{"formula": "cubic ErMg(100)/orthorhombic BaSiN2(010) stack", "xc": "r2SCAN+rVV10 with HSE06 band edges", "remark": "this method failed a lab check: a barrier's change between two metals on one substrate; 4f levels left out", "Schottky barrier to the conduction band [eV]": 1.43, "Schottky barrier to the valence band [eV]": 2.71}
{"formula": "cubic PdAs2(111)/rhombohedral Al2O3(0001) stack", "xc": "r2SCAN+rVV10 with HSE06 band edges", "remark": "this method failed a lab check: a barrier's change between two metals on one substrate", "Schottky barrier to the conduction band [eV]": 4.78, "Schottky barrier to the valence band [eV]": 3.42}
{"formula": "TiSi2(001) (Fddd)/orthorhombic Sb2Se3(100) stack", "xc": "r2SCAN+rVV10 with HSE06 band edges", "remark": "this method failed a lab check: a barrier's change between two metals on one substrate", "Schottky barrier to the conduction band [eV]": 0.595, "Schottky barrier to the valence band [eV]": 0.746}
{"formula": "Fm-3m Cu(100) on Pmn21 AgCu2PS4(010)", "xc": "r2SCAN+rVV10 with HSE06 band edges", "remark": "this method failed a lab check: a barrier's change between two metals on one substrate", "Schottky barrier to the conduction band [eV]": 1.10, "Schottky barrier to the valence band [eV]": 1.40}
{"formula": "I4/mmm TiAl3(112) on C2/m In2Ge2O7(110)", "xc": "r2SCAN+rVV10 with HSE06 band edges", "remark": "this method failed a lab check: a barrier's change between two metals on one substrate", "Schottky barrier to the conduction band [eV]": -0.290, "Schottky barrier to the valence band [eV]": 4.17}
{"formula": "monoclinic MoTe2(001)/cubic SrTiO3(110) stack", "xc": "r2SCAN+rVV10 with HSE06 band edges", "remark": "this method failed a lab check: a barrier's change between two metals on one substrate", "Schottky barrier to the conduction band [eV]": 0.783, "Schottky barrier to the valence band [eV]": 2.55}
{"formula": "rhombohedral B13C2(01-12)/orthorhombic CaZrO3(001) stack", "xc": "r2SCAN+rVV10 with HSE06 band edges", "remark": "this method failed a lab check: a barrier's change between two metals on one substrate", "Schottky barrier to the conduction band [eV]": 1.92, "Schottky barrier to the valence band [eV]": 3.72}
{"formula": "hexagonal Ti5Si3(10-10)/monoclinic As2Te3(001) stack", "xc": "r2SCAN+rVV10 with HSE06 band edges", "remark": "this method failed a lab check: a barrier's change between two metals on one substrate", "Schottky barrier to the conduction band [eV]": 0.0408, "Schottky barrier to the valence band [eV]": 0.624}
{"formula": "Pnma Ni2Ge(001) on Fm-3m CaF2(111)", "xc": "r2SCAN+rVV10 with HSE06 band edges", "remark": "this method failed a lab check: a barrier's change between two metals on one substrate", "Schottky barrier to the conduction band [eV]": 3.62, "Schottky barrier to the valence band [eV]": 5.88}
{"formula": "cubic Ca(111)/orthorhombic Ca3SiO(110) stack, lattice match 3", "xc": "r2SCAN+rVV10 with HSE06 band edges", "remark": "this method failed a lab check: a barrier's change between two metals on one substrate", "Schottky barrier to the conduction band [eV]": 0.582, "Schottky barrier to the valence band [eV]": -0.0285}
{"formula": "cubic CoAl(100)/orthorhombic SrBi2Ta2O9(100) stack", "xc": "r2SCAN+rVV10 with HSE06 band edges", "remark": "this method failed a lab check: a barrier's change between two metals on one substrate", "Schottky barrier to the conduction band [eV]": 0.707, "Schottky barrier to the valence band [eV]": 3.03}
{"formula": "tetragonal Mo3B2(110)/trigonal HfS2(0001) stack", "xc": "r2SCAN+rVV10 with HSE06 band edges", "remark": "this method failed a lab check: a barrier's change between two metals on one substrate", "Schottky barrier to the conduction band [eV]": 0.215, "Schottky barrier to the valence band [eV]": 1.63}